crystal & system & functional & remark & electron-impact ionization rate coefficient (Maxwellian electrons, kT = 2 eV) [m³/s] & electron-impact ionization rate coefficient (Maxwellian electrons, kT = 3 eV) [m³/s] & electron-impact ionization rate coefficient (Maxwellian electrons, kT = 5 eV) [m³/s] & electron-impact ionization rate coefficient (Maxwellian electrons, kT = 10 eV) [m³/s] \\
\hline
gaseous Ru(dmbd)(CO)2 & name: dicarbonyl(2,3-dimethylbutadiene)ruthenium & binary-encounter-Bethe (BEB) theory on G0W0 levels//ωB97X-D3(BJ) & not checked against measurements & 1.2e-15 & 7.8e-15 & 4.3e-14 & 2.1e-13 \\
gaseous SeH(OSiMe3) & name: hydrido(trimethylsiloxo)selenium & binary-encounter-Bethe (BEB) theory on Hartree-Fock orbitals with an ωB97M-V threshold & not checked against measurements & 4.6e-16 & 3.5e-15 & 2.2e-14 & 1.2e-13 \\
gaseous Zr(OH)3 & name: trihydroxozirconium & binary-encounter-Bethe (BEB) theory on G0W0 levels//ωB97X-D3(BJ) & not checked against measurements & 9.5e-16 & 4.6e-15 & 2.1e-14 & 8.8e-14 \\
gaseous Se(tBu)2 & name: bis(tert-butyl)selenium & binary-encounter-Bethe (BEB) theory on Hartree-Fock orbitals with an ωB97M-V threshold & not checked against measurements & 1e-15 & 6.3e-15 & 3.6e-14 & 1.8e-13 \\
gaseous La(NMe2)3 & name: tris(dimethylamido)lanthanum & binary-encounter-Bethe (BEB) theory on Hartree-Fock orbitals with an ωB97M-V threshold & not checked against measurements & 1.4e-15 & 8.4e-15 & 4.5e-14 & 2.1e-13 \\
gaseous WO2(OtBu)2 & name: bis(tert-butoxo)dioxotungsten & binary-encounter-Bethe (BEB) theory on Hartree-Fock orbitals with an ωB97M-V threshold & not checked against measurements & 2.3e-16 & 2.7e-15 & 2.4e-14 & 1.6e-13 \\
gaseous ZrBr3 & name: zirconium tribromide & binary-encounter-Bethe (BEB) theory on G0W0 levels//ωB97X-D3(BJ) & not checked against measurements & 6.7e-16 & 5.2e-15 & 3.1e-14 & 1.4e-13 \\
gaseous VCpF & name: (cyclopentadienyl)fluorovanadium & binary-encounter-Bethe (BEB) theory on Hartree-Fock orbitals with an ωB97M-V threshold & not checked against measurements & 4.9e-16 & 3.3e-15 & 1.9e-14 & 9.5e-14 \\